Calculations on Cu₂Ag₃Zn₄ [C2/m, #12] with r²SCAN yield an imaginary part of the dielectric constant due to interband transitions at 3 eV of 11 and an imaginary part of the dielectric constant due to interband transitions at 5 eV of 3.9.

With r²SCAN, we obtain for NiAs-type TiAs an imaginary part of the dielectric constant due to interband transitions at 0.5 eV of 29, an imaginary part of the dielectric constant due to interband transitions at 0.75 eV of 27, an imaginary part of the dielectric constant due to interband transitions at 1 eV of 29, an imaginary part of the dielectric constant due to interband transitions at 1.25 eV of 21, an imaginary part of the dielectric constant due to interband transitions at 1.5 eV of 15 and an imaginary part of the dielectric constant due to interband transitions at 2 eV of 17.

With r²SCAN, we obtain for Ba₂Pd₆BSb [R3̄m, #166] an imaginary part of the dielectric constant due to interband transitions at 0.5 eV of 77, an imaginary part of the dielectric constant due to interband transitions at 0.75 eV of 41, an imaginary part of the dielectric constant due to interband transitions at 1 eV of 21, an imaginary part of the dielectric constant due to interband transitions at 1.25 eV of 12, an imaginary part of the dielectric constant due to interband transitions at 1.5 eV of 11 and an imaginary part of the dielectric constant due to interband transitions at 2 eV of 17.

With r²SCAN, we obtain for BaAgGe [Pmma, #51] an imaginary part of the dielectric constant due to interband transitions at 0.5 eV of 16, an imaginary part of the dielectric constant due to interband transitions at 0.75 eV of 17, an imaginary part of the dielectric constant due to interband transitions at 1 eV of 10, an imaginary part of the dielectric constant due to interband transitions at 1.25 eV of 13, an imaginary part of the dielectric constant due to interband transitions at 1.5 eV of 11 and an imaginary part of the dielectric constant due to interband transitions at 2 eV of 10.

Calculations on La₃PTe₂ [P3̄m1, #164] with r²SCAN+rVV10 yield an imaginary part of the dielectric constant due to interband transitions at 0.5 eV of 18, an imaginary part of the dielectric constant due to interband transitions at 0.75 eV of 4.2, an imaginary part of the dielectric constant due to interband transitions at 1 eV of 2.0, an imaginary part of the dielectric constant due to interband transitions at 1.25 eV of 1.4, an imaginary part of the dielectric constant due to interband transitions at 1.5 eV of 1.8 and an imaginary part of the dielectric constant due to interband transitions at 2 eV of 1.9.

With r²SCAN, we obtain for BaGaGe [P6̄m2, #187] an imaginary part of the dielectric constant due to interband transitions at 3 eV of 11 and an imaginary part of the dielectric constant due to interband transitions at 5 eV of 7.5.

With r²SCAN, we obtain for HfVN [P4/nmm, #129] an imaginary part of the dielectric constant due to interband transitions at 3 eV of 14 and an imaginary part of the dielectric constant due to interband transitions at 5 eV of 8.0.

Calculations on TiCuGa [Cmcm, #63] with r²SCAN yield an imaginary part of the dielectric constant due to interband transitions at 0.5 eV of 33, an imaginary part of the dielectric constant due to interband transitions at 0.75 eV of 35, an imaginary part of the dielectric constant due to interband transitions at 1 eV of 28, an imaginary part of the dielectric constant due to interband transitions at 1.25 eV of 26, an imaginary part of the dielectric constant due to interband transitions at 1.5 eV of 24 and an imaginary part of the dielectric constant due to interband transitions at 2 eV of 25.

With r²SCAN, we obtain for Ca₂Pd₅SnGe₂ [P4/mbm, #127] an imaginary part of the dielectric constant due to interband transitions at 3 eV of 7.7 and an imaginary part of the dielectric constant due to interband transitions at 5 eV of 6.6.

Calculations on Ti₂TaNb₂B₆ [Cmmm, #65] with r²SCAN yield an imaginary part of the dielectric constant due to interband transitions at 0.5 eV of 52, an imaginary part of the dielectric constant due to interband transitions at 0.75 eV of 47, an imaginary part of the dielectric constant due to interband transitions at 1 eV of 37, an imaginary part of the dielectric constant due to interband transitions at 1.25 eV of 30, an imaginary part of the dielectric constant due to interband transitions at 1.5 eV of 26 and an imaginary part of the dielectric constant due to interband transitions at 2 eV of 19.

With r²SCAN, we obtain for ThZr₂Sn [Cmcm, #63] an imaginary part of the dielectric constant due to interband transitions at 3 eV of 15 and an imaginary part of the dielectric constant due to interband transitions at 5 eV of 7.8.

Calculations on SrZnAl₃ [I4̄m2, #119] with r²SCAN yield an imaginary part of the dielectric constant due to interband transitions at 0.5 eV of 29, an imaginary part of the dielectric constant due to interband transitions at 0.75 eV of 40, an imaginary part of the dielectric constant due to interband transitions at 1 eV of 24, an imaginary part of the dielectric constant due to interband transitions at 1.25 eV of 19, an imaginary part of the dielectric constant due to interband transitions at 1.5 eV of 19 and an imaginary part of the dielectric constant due to interband transitions at 2 eV of 29.

With r²SCAN, we obtain for MgIrAs [P-62m] an imaginary part of the dielectric constant due to interband transitions at 3 eV of 9.9 and an imaginary part of the dielectric constant due to interband transitions at 5 eV of 9.3.

Calculations on Ca2PdPtGe4 [Amm2] with r²SCAN yield an imaginary part of the dielectric constant due to interband transitions at 0.5 eV of 67, an imaginary part of the dielectric constant due to interband transitions at 0.75 eV of 28, an imaginary part of the dielectric constant due to interband transitions at 1 eV of 16, an imaginary part of the dielectric constant due to interband transitions at 1.25 eV of 14, an imaginary part of the dielectric constant due to interband transitions at 1.5 eV of 14 and an imaginary part of the dielectric constant due to interband transitions at 2 eV of 13.

With r²SCAN, we obtain for Y₂CuGa [Fm3̄m, #225] an imaginary part of the dielectric constant due to interband transitions at 0.5 eV of 30, an imaginary part of the dielectric constant due to interband transitions at 0.75 eV of 49, an imaginary part of the dielectric constant due to interband transitions at 1 eV of 20, an imaginary part of the dielectric constant due to interband transitions at 1.25 eV of 20, an imaginary part of the dielectric constant due to interband transitions at 1.5 eV of 23 and an imaginary part of the dielectric constant due to interband transitions at 2 eV of 18.

With r²SCAN, we obtain for Ta2MnCo9 [P4/mmm] an imaginary part of the dielectric constant due to interband transitions at 0.5 eV of 57, an imaginary part of the dielectric constant due to interband transitions at 0.75 eV of 46, an imaginary part of the dielectric constant due to interband transitions at 1 eV of 49, an imaginary part of the dielectric constant due to interband transitions at 1.25 eV of 50, an imaginary part of the dielectric constant due to interband transitions at 1.5 eV of 34 and an imaginary part of the dielectric constant due to interband transitions at 2 eV of 32.

Calculations on MgAg₂ [Cmcm, #63] with r²SCAN yield an imaginary part of the dielectric constant due to interband transitions at 3 eV of 3.9 and an imaginary part of the dielectric constant due to interband transitions at 5 eV of 3.4.

With r²SCAN, we obtain for TaRuPd₂ [P4/mmm, #123] an imaginary part of the dielectric constant due to interband transitions at 3 eV of 26 and an imaginary part of the dielectric constant due to interband transitions at 5 eV of 10.

Calculations on ZrPt [Pnma, #62] with r²SCAN yield an imaginary part of the dielectric constant due to interband transitions at 3 eV of 12 and an imaginary part of the dielectric constant due to interband transitions at 5 eV of 11.

Calculations on Ti4AuC2S [P-6m2] with r²SCAN yield an imaginary part of the dielectric constant due to interband transitions at 3 eV of 12 and an imaginary part of the dielectric constant due to interband transitions at 5 eV of 11.

With r²SCAN, we obtain for V₅WRu₂ [I4/mmm, #139] an imaginary part of the dielectric constant due to interband transitions at 0.5 eV of 82, an imaginary part of the dielectric constant due to interband transitions at 0.75 eV of 64, an imaginary part of the dielectric constant due to interband transitions at 1 eV of 53, an imaginary part of the dielectric constant due to interband transitions at 1.25 eV of 36, an imaginary part of the dielectric constant due to interband transitions at 1.5 eV of 32 and an imaginary part of the dielectric constant due to interband transitions at 2 eV of 30.

With r²SCAN, we obtain for Sc₃Ir₂In₃ [P6̄2m, #189] an imaginary part of the dielectric constant due to interband transitions at 3 eV of 13 and an imaginary part of the dielectric constant due to interband transitions at 5 eV of 8.6.

Calculations on Rh3Zn2In2 [C2/m] with r²SCAN yield an imaginary part of the dielectric constant due to interband transitions at 0.5 eV of 35, an imaginary part of the dielectric constant due to interband transitions at 0.75 eV of 25, an imaginary part of the dielectric constant due to interband transitions at 1 eV of 22, an imaginary part of the dielectric constant due to interband transitions at 1.25 eV of 20, an imaginary part of the dielectric constant due to interband transitions at 1.5 eV of 19 and an imaginary part of the dielectric constant due to interband transitions at 2 eV of 16.

With r²SCAN, we obtain for LaAu₄InAl₂ [R3̄m, #166] an imaginary part of the dielectric constant due to interband transitions at 0.5 eV of 58, an imaginary part of the dielectric constant due to interband transitions at 0.75 eV of 48, an imaginary part of the dielectric constant due to interband transitions at 1 eV of 38, an imaginary part of the dielectric constant due to interband transitions at 1.25 eV of 25, an imaginary part of the dielectric constant due to interband transitions at 1.5 eV of 21 and an imaginary part of the dielectric constant due to interband transitions at 2 eV of 27.